CaCu2SnGeTe4 (P1), element: Sn by r²SCAN+rVV10 → span of ¹¹⁹Sn chemical isomer shifts among the tin sites 0.01 mm/s, ¹¹⁹Sn QS 0.17 mm/s